According to PBEsol, Ba2CoGa (R3m) (remark: doubtful) has a mean Fermi velocity of 2.081 10⁵ m/s.